ωB97M-V//r²SCAN+rVV10 gives the reaction MoCp2H2 → MoH(C5H5)2* + H* (MoCp2H2 = bis(cyclopentadienyl)dihydridomolybdenum) on a-HfO₂ with a surface OH coverage of 6.7 per nm² (1.19 nm² cell) (remark: r2SCAN+rVV10 missed its lab check on barriers; from a constrained structure, not a true saddle; one patch of a glass that a learned potential made) an activation barrier (from the adsorbed state) of 2.62 eV and a transition-state energy (relative to the separated reactants) of 1.09 eV.
r²SCAN+rVV10 predicts that the reaction Mo(cht)(CO)2* + H2 → Mo(cht)(CO)(H2)* + CO on Cu2O(100) with 5.6 bridging OH per nm² (a model of copper's native oxide), carrying the product of Mo(cht)(CO)3 → Mo(cht)(CO)2* + CO (1.43 nm² cell) (remark: not checked against measurements; an unconfirmed saddle; the adsorbed and transition states count from slightly different forms of the surface) has an activation barrier (from the adsorbed state) of 1.12 eV.
optB88-vdW//r²SCAN+rVV10 predicts that the reaction Mo(PhEt)2 → Mo(PhEt)* + PhEt* (Mo(PhEt)2 = bis(ethylbenzene)molybdenum) on bare Co(0001) (1.47 nm² cell) (remark: r2SCAN+rVV10 missed its lab check on barriers; from a constrained structure, not a true saddle; the adsorbed molecule has a nearly broken bond) has an activation barrier (from the adsorbed state) of 0.15 eV.
optB88-vdW//r²SCAN+rVV10 predicts that the reaction [C6H5N]H* + MoO2Cl2 → [C6H5N]MoO2Cl* + HCl at a full inhibitor layer of aniline (bound by aniline → C6H6N* + ½ H2; 3.9 per nm²) on bare cubic TaN(100), distorted (1.54 nm² cell) (remark: not checked against measurements; from a constrained structure, not a true saddle; its electronic state is in doubt; the adsorbed precursor is ionized, so this holds only at about one per cell; the ideal slab's distortion is peculiar to this cell) has an activation barrier (from the adsorbed state) of 2.79 eV.
r²SCAN+rVV10 predicts that the reaction Ru(dmbd)(CO)3 → C9H9O3Ru* + H* (by C-H scission; Ru(dmbd)(CO)3 = tricarbonyl(2,3-dimethylbutadiene)ruthenium) on clean (100) surface of TiC (1.21 nm² cell) (remark: this method missed its lab check on barriers) has an activation barrier (from the adsorbed state) of 1.45 eV and a transition-state energy (relative to the separated reactants) of -0.67 eV.
rev-vdW-DF2//r²SCAN+rVV10 predicts that the reaction O-H* + Cu(hfac)2 → O-Cu(hfac)* + Hhfac (Cu(hfac)2 = bis(hexafluoroacetylacetonato)copper) on amorphous SiO2 with 4.1 OH per nm² (2.90 nm² cell) (remark: r2SCAN+rVV10 missed its lab check on barriers; one patch of a glass that a learned potential made; the slab has a lower form) has an activation barrier (from the adsorbed state) of 0.92 eV and a transition-state energy (relative to the separated reactants) of -0.17 eV.
RPBE//r²SCAN+rVV10 predicts that the reaction C2H5O* → C2H4 + O* + H* at a full inhibitor layer of ethanol (bound by EtOH → C2H5O* + ½ H2; 6.7 per nm²) on clean (100) surface of TiN (1.78 nm² cell) (remark: r2SCAN+rVV10 missed its lab check on layers' densities and losses) has an activation barrier of 2.50 eV, a reaction energy (to the adsorbed products) of 1.91 eV, a reaction energy (to the separated products) of 0.95 eV and a desorption energy of the gaseous product of -0.96 eV.
r²SCAN+rVV10 gives the reaction C6H18NSi2* → CH2* + C5H16NSi2* at a full inhibitor layer of hexamethyldisilazane (bound by SiMe3(NHSiMe3) → Si2C6H18N* + ½ H2; 1.9 per nm²) on bare Ru(0001) surface (1.57 nm² cell) (remark: this method missed its lab check on layers' densities and losses) an activation barrier of 0.15 eV.
optB88-vdW//r²SCAN+rVV10 gives the reaction Ru(C6H6)(chd·H)* + H2 → Ru(chd·H)(H2)* + C6H6 (with the co-reactant's H-H bond parted) on amorphous Al₂O₃ with 7.2 OH per nm² after the reaction O-H* + Ru(C₆H₆)(chd) → O-Ru(C₆H₆)(chd·H)* (1.11 nm² cell) (remark: not checked against measurements; a higher saddle may lie on the way; a lower path may exist; one patch of a glass that a learned potential made; the slab has a lower form) an activation barrier (from the adsorbed state) of 0.95 eV and a transition-state energy (relative to the separated reactants) of 0.80 eV.
rev-vdW-DF2//r²SCAN+rVV10 predicts that the reaction Hf(MeCp)2Me2 → Hf(MeCp)Me2* + MeCp* (Hf(MeCp)2Me2 = dimethylbis(methylcyclopentadienyl)hafnium) at a full inhibitor layer of acetic acid (bound by AcOH → C2H3O2* + ½ H2; 7.4 per nm²) on bare W(110) surface (1.48 nm² cell) (remark: not checked against measurements; a surface atom is drawn up, over an unknown barrier; from a constrained structure, not a true saddle; its electronic state is in doubt; the inhibitors move aside, over an unknown barrier) has an activation barrier (from the adsorbed state) of 9.74 eV.
optB88-vdW//r²SCAN+rVV10 predicts that the reaction N-H* + Hf(MeCp)2Me(OMe) → N-Hf(MeCp)2Me* + MeOH (Hf(MeCp)2Me(OMe) = methoxo(methyl)bis(methylcyclopentadienyl)hafnium) on NH₂- and H-passivated Si(100)-(2×1) with one of each on every dimer and the NH₂ groups lined up on a single side of the row (1.18 nm² cell) (remark: r2SCAN+rVV10 missed its lab check on barriers; a lower path may exist; crowded by its periodic images) has an activation barrier (from the adsorbed state) of 1.13 eV.
r²SCAN+rVV10 gives the reaction O-H* + HfCp2Cl2 → O-Hf(C5H5)2Cl* + HCl (HfCp2Cl2 = dichlorobis(cyclopentadienyl)hafnium) on OH-terminated disordered RuO₂ layer on Ru(0001) at 3.8 OH/nm², modelling native ruthenium oxide (1.57 nm² cell) (remark: this method missed its lab check on barriers; a lower path may exist; includes a rearrangement of the surface; one patch of a glass that a learned potential made) an activation barrier (from the adsorbed state) of 0.78 eV.
optB88-vdW//r²SCAN+rVV10 gives the reaction Mo(PhEt)2 → Mo(PhEt)* + PhEt (Mo(PhEt)2 = bis(ethylbenzene)molybdenum) on AlN(0001), with NH2 on three in four of the top Al atoms and NH3 on the rest (1.00 nm² cell) (remark: r2SCAN+rVV10 missed its lab check on barriers; a higher saddle may lie on the way; a lower path may exist; an unconfirmed saddle; the polar slab has an unscreened field) an activation barrier (from the adsorbed state) of 1.96 eV.
optB88-vdW//r²SCAN+rVV10 gives the reaction O-H* + Ru(tmm)(CO)3 → O-Ru(CO)3(tmm·H)* (Ru(tmm)(CO)3 = tricarbonyl(trimethylenemethane)ruthenium) at a full inhibitor layer of butylphosphonic acid (bound by BuPO3H2 + OH* → PC4H10O3* + H2O; 3.4 per nm²), less one molecule per cell, on model native oxide of Mo: a-MoO₃, 4.1 OH nm⁻² (1.46 nm² cell) (remark: not checked against measurements; a structure isn't fully relaxed; from a constrained structure, not a true saddle; one patch of a glass that a learned potential made; the reference layer relaxed to a lower form) an activation barrier (from the adsorbed state) of 1.59 eV.
HSE06-D3(BJ)//r²SCAN+rVV10 gives the reaction F* + Hf(NEtMe)4 → NEtMe* + HfF(NEtMe)3 (Hf(NEtMe)4 = tetrakis(ethylmethylamido)hafnium) on amorphous Si₃N₄ bearing 4.3 fluorine atoms and 4.3 NH groups per square nanometer (1.16 nm² cell) (remark: r2SCAN+rVV10 missed its lab check on barriers; crowded by its periodic images; its edge-sharing tetrahedra may be unusually reactive; one patch of a glass that a learned potential made; the slab has a lower form) an activation barrier (from the adsorbed state) of 1.01 eV and a transition-state energy (relative to the separated reactants) of -0.47 eV.
optB88-vdW//r²SCAN+rVV10 predicts that the reaction C2H5O* → C2H4O + H* at a full inhibitor layer of ethanol (bound by EtOH → C2H5O* + H*; 5.1 per nm²) on bare C54 TiSi₂(001) surface (1.57 nm² cell) (remark: r2SCAN+rVV10 missed its lab check on layers' densities and losses; a lower path may exist; the slab has a lower form) has an activation barrier of 1.71 eV and a largest barrier from a minimum on the path itself of 1.74 eV.
rev-vdW-DF2//r²SCAN+rVV10 gives the reaction Hf(MeCp)2Me2 → Hf(MeCp)2Me* + Me* (Hf(MeCp)2Me2 = dimethylbis(methylcyclopentadienyl)hafnium) on bare Mo(110) (1.12 nm² cell) (remark: r2SCAN+rVV10 missed its lab check on barriers; from a constrained structure, not a true saddle; the adsorbed molecule has a nearly broken bond) an activation barrier (from the adsorbed state) of 0.91 eV.
ωB97M-V//r²SCAN+rVV10 gives the reaction Ge-H* + AsH3 → Ge-AsH2* + H2 on H-terminated Ge(100)-(2×1), one H per surface dimer atom (1.28 nm² cell) (remark: r2SCAN+rVV10 missed its lab check on barriers; a lower path may exist) an activation barrier (from the adsorbed state) of 2.40 eV and a transition-state energy (relative to the separated reactants) of 2.10 eV.
r²SCAN+rVV10 predicts that the reaction Ru(tmm)(CO)3 → Ru(tmm)(CO)2* + CO* (Ru(tmm)(CO)3 = tricarbonyl(trimethylenemethane)ruthenium) on bare Cu(110) (1.08 nm² cell) (remark: this method missed its lab check on barriers; a higher saddle may lie on the way; the adsorbed molecule has a nearly broken bond) has an activation barrier (from the adsorbed state) of 0.85 eV.
optB88-vdW//r²SCAN+rVV10 predicts that the reaction SiMe2(NMe2)2 → SiMe2(NMe2)* + NMe2* (SiMe2(NMe2)2 = bis(dimethylamino)dimethylsilane) on OH-covered wurtzite CoO(0001) (5.7 bridging OH/nm²) as a model for the native oxide on Co (1.40 nm² cell) (remark: r2SCAN+rVV10 missed its lab check on barriers; includes a rearrangement of the surface; this method nearly closes the oxide's gap) has an activation barrier (from the adsorbed state) of 0.71 eV.
rev-vdW-DF2//r²SCAN+rVV10 predicts that the reaction Ge-H* + RuO4 → Ge-(RuO4·H)* on Si₀.₅Ge₀.₅(100) carrying OH on the Si and H on the Ge of each dimer, alternately on either side of the row (1.22 nm² cell) (remark: r2SCAN+rVV10 missed its lab check on barriers; a lower, reacted state exists; an electron probably moves on adsorption; its electronic state is in doubt; one random arrangement of the alloy) has an activation barrier (from the adsorbed state) of 0.07 eV.